r2SCAN+rVV10//rev-vdW-DF2 gives H transfer from adsorbed CH3CH(CH3)NH2 to the Ni/Si-terminated NiSi(010) surface (unit cell with b < a < c) to give CH3CH(CH3)NH* and H* (remark: not checked against measurements) a ΔE of reaction with adsorbates at infinite separation of -0.39 eV.

optB88-vdW//rev-vdW-DF2 gives the reaction SiCl2SiCl3* → SiCl3* + SiCl2* on Si/Ti-terminated Ti5Si3(0001) (remark: not checked against measurements; the program warned about an electronic state) a ΔE of reaction with adsorbates at infinite separation of -2.01 eV.

HSE06-D3(BJ)//r2SCAN+rVV10 gives the etch step (*Ge)GeF3 + HF(g) + HF(g) → *GeH + GeF4(g) + HF(g) (HF breaking the last Ge-Ge back bond, with a second HF as the proton's relay; once the site has reacted with 2 HF) on H-Ge(111) surface with each top Ge atom singly terminated (A_cell = 1.25 nm²) (remark: not checked against measurements; may include the relief of strain in an etched pit; other bonds change too) a ΔE (separated reactants → adsorbed products) of 0.91 eV.

rev-vdW-DF2 gives the decomposition of chemisorbed or physisorbed CH3CNHCH to surface-bound CH3CNCH and H on Co/Si-terminated CoSi2(110) (remark: not checked against measurements) a ΔE of reaction with adsorbates at infinite separation of 0.09 eV.

PBE0-D3(BJ) on r2SCAN+rVV10 geometries predicts that the reaction Ge-O + CH3OH → Ge-OCH3 + H-O of one molecule with one Ge-O bond in GeO2 in the amorphous state (scission of a representative 1.74 Å bond, with 4 O around the attacked germanium and 2 Ge subtending 126° at the leaving oxygen) (remark: the same calculation in r2SCAN+rVV10 missed its lab check on reaction energies; a learned potential made the glass) has an overall reaction energy from the free gas molecule and guest-free glass to the product (negative if downhill) of 0.52 eV.

r2SCAN+rVV10//rev-vdW-DF2 predicts that Al(CH3)3Cl* + RuCl(CO)3* → Ru(CH3)Cl(CO)3* + Al(CH3)2Cl* on RuAl(110) (Al/Ru termination) (remark: this method puts whole depositions too far uphill; the slab's lower magnetic state isn't used) has a ΔE of reaction with adsorbates at infinite separation of -1.19 eV.

rev-vdW-DF2 predicts that the conversion of adsorbed CH3CH2I to adsorbed CH3CHI plus adsorbed hydrogen on Rh(111) covered beforehand by 1.3 hfac per nm² (1.57 nm² cell, hfac: hexafluoroacetylacetonate) (remark: not checked against measurements) has a ΔE of reaction with adsorbates at infinite separation of -0.06 eV.

HSE06-D3(BJ)//r2SCAN+rVV10 with a ωB97M-V cluster correction predicts that the etch step (*O)SiF3 + HCl(g) + NH3(g) → *OH + NH3(g) + SiClF3(g) (HCl breaking the last Si-O back bond, with NH3 as the proton's relay; once the site has reacted with 2 HF) on a-SiO2 surface with OH coverage of 4.1 nm⁻² (surface Si with pre-reaction bonds to F of 1.56, 1.57 and 1.57 Å and to O of 1.60 Å, of which the 1.60 Å one breaks, lateral cell area 1.45 nm²) (remark: not checked against measurements; one patch of a glass that a learned potential made; one site of one small amorphous model; the surface is metastable, as it has a lower form) has a ΔE_rxn with reactants and products at infinite separation of 0.36 eV.

optB88-vdW//rev-vdW-DF2 gives the reaction SiBrI2* → SiI2* + Br* on Si-terminated Mo5Si3(110) (remark: not checked against measurements) a ΔE of reaction with adsorbates at infinite separation of -0.87 eV.

ωB97M-V//r2SCAN+rVV10 gives the ligand transfer F* + SiCl4 → Cl* + SiFCl3, which hands Cl to a top Ga atom (originally bonded to 3 F and 2 O) on fluorinated β-Ga2O3(010), with 11.6 F per nm² (1.37 nm² cell) (remark: not checked against measurements; the ligand ends on another atom; the surface is metastable, as it has a lower form) an energy of the separated products relative to the most strongly bound state found of 0.77 eV.

rev-vdW-DF2//r2SCAN+rVV10 predicts that the ligand transfer F* + SiHCl(CH3)2 → Cl* + SiHF(CH3)2, which hands Cl to a top Ga atom (originally bonded to 5 F) on fivefold site of GaF3(01-12) (2.01 nm² slab cell) (remark: not checked against measurements; the ligand ends on another atom) has an energy of the separated products relative to the most strongly bound state found of 1.18 eV.

r2SCAN+rVV10 predicts that the etch step H(g) → H (on the site's neighbour N), with none of the surface's bonds parted (the first reaction of H• near the Si-N back bond (to *NH) of (*N)2(*NH)SiF) on amorphous Si3N4 with surface concentrations [F] = 4.3 nm⁻² and [NH] = 4.3 nm⁻² (near the site: one N that starts bonded to H at 1.01, Si at 1.69 and Si at 1.71 Å, 1.16 nm² cell) (remark: not checked against measurements; its edge-sharing tetrahedra may be unusually reactive; one patch of a glass that a learned potential made; one site of one small amorphous model; the surface is metastable, as it has a lower form) has a reaction energy from separated reactants to product of -0.76 eV.